{"formula": "AlBN2 (010) surface", "sg": "Cm, no. 8", "case": "6.7 Å slab", "xc": "DFT-PBEsol", "mean distance to the nearest neighbour [Å]": 1.560, "distance between the film's outermost nuclei [Å]": 5.799, "shortest distance between two atoms [Å]": 1.341}
{"formula": "rutile-type CoF2 (001) surface", "case": "6.4 Å slab", "xc": "DFT-PBEsol", "mean distance to the nearest neighbour [Å]": 1.919, "distance between the film's outermost nuclei [Å]": 4.791, "shortest distance between two atoms [Å]": 1.870}
{"formula": "Sn4Se5S3", "sg": "Cm", "case": "sheet, 2 layers", "xc": "PBE+D3(BJ)", "mean distance to the nearest neighbour [Å]": 2.650, "height between the outermost atoms [Å]": 9.202, "mean spacing of the layers [Å]": 5.966}
{"formula": "NbMnB2 (010) surface", "sg": "Amm2, no. 38", "case": "9.6 Å slab", "xc": "DFT-PBE", "mean distance to the nearest neighbour [Å]": 2.004, "distance between the film's outermost nuclei [Å]": 7.866, "shortest distance between two atoms [Å]": 1.660}
{"formula": "WCu (110) surface", "sg": "P4/mmm, no. 123", "case": "14.9 Å slab", "xc": "DFT-PBE", "mean distance to the nearest neighbour [Å]": 2.600, "distance between the film's outermost nuclei [Å]": 12.99, "shortest distance between two atoms [Å]": 2.551}
{"formula": "Pb4SSe3 (110) surface", "sg": "P4/mmm, no. 123", "case": "12.1 Å slab", "xc": "DFT-PBEsol", "mean distance to the nearest neighbour [Å]": 2.816, "distance between the film's outermost nuclei [Å]": 9.026, "shortest distance between two atoms [Å]": 2.702}
{"formula": "LuY2Ni3Sb3", "sg": "P3m1", "case": "(11-20) surface, 9.0 Å film", "xc": "DFT-PBE", "mean distance to the nearest neighbour [Å]": 2.628, "distance between the film's outermost nuclei [Å]": 6.967, "shortest distance between two atoms [Å]": 2.544}
{"formula": "Au4Ag", "case": "thin (001)-oriented layer, ~7 Å thick ({110} of the parent cubic lattice), outermost Au replaced by Pt", "xc": "DFT-PBE", "remark": "doubtful", "mean distance to the nearest neighbour [Å]": 2.653, "distance from a replaced site to the nearest atom of the rest of the film [Å]": 2.644}
{"formula": "SnO", "sg": "Pmn2_1, no. 31", "case": "nanosheet, layer count 2", "xc": "r2SCAN+rVV10", "mean distance to the nearest neighbour [Å]": 2.123, "height between the outermost atoms [Å]": 8.502, "mean spacing of the layers [Å]": 5.837}
{"formula": "MnP-type PdSi", "sg": "Pnma", "case": "(010) surface, 5.2 Å film", "xc": "DFT-PBEsol", "mean distance to the nearest neighbour [Å]": 2.385, "distance between the film's outermost nuclei [Å]": 3.159, "shortest distance between two atoms [Å]": 2.381}
{"formula": "InGaSb2 (11-20) surface", "sg": "P3m1, no. 156", "case": "6.7 Å slab", "xc": "DFT-PBEsol", "mean distance to the nearest neighbour [Å]": 2.687, "distance between the film's outermost nuclei [Å]": 5.110, "shortest distance between two atoms [Å]": 2.622}
{"formula": "MgO (110) surface", "sg": "Fm-3m, no. 225", "case": "12.0 Å slab", "xc": "DFT-PBE", "mean distance to the nearest neighbour [Å]": 2.067, "distance between the film's outermost nuclei [Å]": 10.43, "shortest distance between two atoms [Å]": 2.019}
{"formula": "GeSiCSn (11-20) surface", "sg": "P3m1, no. 156", "case": "3.7 Å slab", "xc": "DFT-PBEsol", "mean distance to the nearest neighbour [Å]": 1.992, "distance between the film's outermost nuclei [Å]": 2.901, "shortest distance between two atoms [Å]": 1.772}
{"formula": "Ga4AlP5 (100) surface", "sg": "Imm2, no. 44", "case": "3.9 Å slab", "xc": "DFT-PBE", "mean distance to the nearest neighbour [Å]": 2.304, "distance between the film's outermost nuclei [Å]": 2.350, "shortest distance between two atoms [Å]": 2.303}
{"formula": "Li3In (110) surface", "sg": "Fm-3m, no. 225", "case": "4.7 Å slab", "xc": "DFT-PBE", "mean distance to the nearest neighbour [Å]": 2.869, "distance between the film's outermost nuclei [Å]": 3.146, "shortest distance between two atoms [Å]": 2.862}
{"formula": "FeSb2", "case": "thin (010)-oriented layer, thickness of about 13 Å, with substitution of the outermost Sb by As", "xc": "DFT-PBEsol", "mean distance to the nearest neighbour [Å]": 2.431, "height between the outermost atoms [Å]": 10.83, "distance from a replaced site to the nearest atom of the rest of the film [Å]": 2.273}
{"formula": "corundum-type Ti2O3 (0001) surface", "sg": "R-3c, no. 167", "case": "9.3 Å slab", "xc": "DFT-PBEsol", "mean distance to the nearest neighbour [Å]": 1.930, "distance between the film's outermost nuclei [Å]": 7.926, "shortest distance between two atoms [Å]": 1.824}
{"formula": "RbLiO (11-20) surface", "sg": "P6_3/mmc, no. 194", "case": "5.1 Å slab", "xc": "DFT (LDA)", "mean distance to the nearest neighbour [Å]": 2.088, "distance between the film's outermost nuclei [Å]": 4.258, "shortest distance between two atoms [Å]": 1.732}
{"formula": "cubic Na3SbS4 (001) surface", "case": "14.2 Å slab", "xc": "DFT-r2SCAN", "mean distance to the nearest neighbour [Å]": 2.559, "distance between the film's outermost nuclei [Å]": 13.55, "shortest distance between two atoms [Å]": 2.336}
{"formula": "Ga2AlAs2Sb", "sg": "P3m1", "case": "(11-20) surface, 8.4 Å film", "xc": "DFT-PBE", "mean distance to the nearest neighbour [Å]": 2.509, "distance between the film's outermost nuclei [Å]": 7.276, "shortest distance between two atoms [Å]": 2.453}
{"formula": "B2 FeCo (110) surface", "case": "5.9 Å slab", "xc": "DFT-PBEsol", "mean distance to the nearest neighbour [Å]": 2.386, "distance between the film's outermost nuclei [Å]": 3.987, "shortest distance between two atoms [Å]": 2.347}
{"formula": "HfSi (10-10) surface", "sg": "P6_3/mmc, no. 194", "case": "12.8 Å slab", "xc": "DFT-PBEsol", "mean distance to the nearest neighbour [Å]": 2.664, "distance between the film's outermost nuclei [Å]": 11.49, "shortest distance between two atoms [Å]": 2.643}
{"formula": "fcc Ru (111) surface", "case": "8.7 Å slab", "xc": "DFT-PBEsol", "mean distance to the nearest neighbour [Å]": 2.587, "distance between the film's outermost nuclei [Å]": 6.381, "shortest distance between two atoms [Å]": 2.587}
{"formula": "ε-FeSi", "sg": "P213", "case": "(001) surface, 6.6 Å film", "xc": "DFT-r2SCAN", "mean distance to the nearest neighbour [Å]": 2.305, "distance between the film's outermost nuclei [Å]": 5.413, "shortest distance between two atoms [Å]": 2.270}
{"formula": "FeCoNi (110) surface", "sg": "I4mm, no. 107", "case": "3.5 Å slab", "xc": "DFT-PBEsol", "mean distance to the nearest neighbour [Å]": 2.356, "distance between the film's outermost nuclei [Å]": 1.737, "shortest distance between two atoms [Å]": 2.304}
{"formula": "LiAgF2 (10-10) surface", "sg": "R-3m, no. 166", "case": "3.4 Å slab", "xc": "DFT-PBEsol", "mean distance to the nearest neighbour [Å]": 1.909, "distance between the film's outermost nuclei [Å]": 2.838, "shortest distance between two atoms [Å]": 1.781}
{"formula": "Ge2BiSbTe5", "sg": "Cm", "case": "(010) surface, 6.1 Å film", "xc": "DFT-r2SCAN", "mean distance to the nearest neighbour [Å]": 2.771, "distance between the film's outermost nuclei [Å]": 3.488, "shortest distance between two atoms [Å]": 2.696}
{"formula": "TiNiGe2 (110) surface", "sg": "Pmn2_1, no. 31", "case": "9.8 Å slab", "xc": "DFT-PBE", "mean distance to the nearest neighbour [Å]": 2.446, "distance between the film's outermost nuclei [Å]": 8.022, "shortest distance between two atoms [Å]": 2.326}
{"formula": "Ca2CuO3 (010) surface", "sg": "Immm, no. 71", "case": "3.8 Å slab", "xc": "DFT-PBEsol", "mean distance to the nearest neighbour [Å]": 2.013, "distance between the film's outermost nuclei [Å]": 2.455, "shortest distance between two atoms [Å]": 1.865}
{"formula": "ilmenite-type MgSnO3 (0001) surface", "sg": "R-3, no. 148", "case": "9.4 Å slab", "xc": "DFT-PBEsol", "mean distance to the nearest neighbour [Å]": 1.994, "distance between the film's outermost nuclei [Å]": 7.575, "shortest distance between two atoms [Å]": 1.901}
{"formula": "TaNbC2", "sg": "P-6m2", "case": "(11-20) surface, 3.7 Å film", "xc": "DFT-PBEsol", "mean distance to the nearest neighbour [Å]": 2.085, "distance between the film's outermost nuclei [Å]": 2.944, "shortest distance between two atoms [Å]": 2.000}
{"formula": "HfSnZr2O8", "case": "nanosheet", "xc": "DFT-PBEsol", "mean distance to the nearest neighbour [Å]": 2.093, "height between the outermost atoms [Å]": 1.945, "lattice constant a [Å]": 6.473, "lattice constant b [Å]": 11.21, "mean distance from Hf to its 6 nearest neighbours [Å]": 2.091, "mean distance from Sn to its 6 nearest neighbours [Å]": 2.101}